First-principles data

compound, symmetry, functional, remark, result
AgAuGa2Te4, I-4, r2SCAN+rVV10, -, pressure coefficient of the band gap dE_g/dP 74.8 meV/GPa; calculated volumetric deformation potential of the energy gap -3.99 eV; calculated volume deformation potential of the minimum direct band gap -3.99 eV; B 53.3 GPa
Fe2VSn, Fm-3m, r2SCAN, -, ε′(633 nm) 7.3; imaginary part of the relative permittivity at 633 nm 25
PtCu5Zn4, C2/m, r2SCAN, -, electron occupation of the 5d subshell per platinum atom 9.3; occupied Pt 5d band centre relative to EF -3.68 eV; electron occupation of the 3d subshell per copper atom 9.8; occupied Cu 3d band centre relative to EF -3.26 eV; electron occupation of the 3d subshell per zinc atom 10; occupied Zn 3d band centre relative to EF -7.76 eV
Ca8MgN4, I4/m, r2SCAN, -, electron occupation of the 2p subshell per nitrogen atom 4.9; occupied N 2p band centre relative to EF -2.30 eV
Ba8CoNb6O24, P-3m1, r2SCAN+U, -, electron density-of-states effective mass 1.1 m₀; Nc at 300 K 2.8e+19 cm^-3; gap to the next-higher conduction band in the same spin channel 0.27 eV; energy separation to the opposite-spin conduction band minimum 0.24 eV; hole effective mass mp* 6.8 m₀; DOS effective mass m*_DOS (holes) 4.3 m₀
Tl2Cu2PaS4, C2/m, r2SCAN, -, average volume per atom 22.8 A^3/atom
SrRu2AsP, I4mm, r2SCAN, -, 400–700 nm absorption cross section per volume of a sphere in water in the small-particle limit 17 μm²/μm³; 700–1350 nm absorption cross section per volume of a sphere in water in the small-particle limit 6.6 μm²/μm³
Ti2Co2IrPtAl2, P-4m2, r2SCAN, -, 11 component of the elastic stiffness tensor in Voigt notation 350 GPa; 12 component of the elastic stiffness tensor in Voigt notation 91.4 GPa; 13 component of the elastic stiffness tensor in Voigt notation 156 GPa; 33 component of the elastic stiffness tensor in Voigt notation 283 GPa; 44 component of the elastic stiffness tensor in Voigt notation 132 GPa; 66 component of the elastic stiffness tensor in Voigt notation 66.3 GPa
CaCuSn2, Cmcm, r2SCAN, -, Ca-3d N(EF) per eV per Ca atom 0.24; Cu-3d N(EF) per eV per Cu atom 0.086; Sn-5s N(EF) per eV per Sn atom 0.048; Sn-5p N(EF) per eV per Sn atom 0.29
Zn2Ga3, C2/m, r2SCAN, elastically unstable, 46 component of the elastic stiffness tensor in Voigt notation -8.5 GPa
LiPmSe2, R-3m, r2SCAN, 4f levels left out, calculated band gap 1.76 eV
Mg7Ga4, P-6m2, r2SCAN, -, unscreened Drude plasma energy 5.41 eV; smallest principal Drude plasma energy ħω_p 3.95 eV; lowest volume plasmon energy Ep 12.96 eV; −ε1/ε2 at 633 nm 0.25; solar absorptance of an opaque sample 29 %; visible light transmittance of a 10 nm film 9 %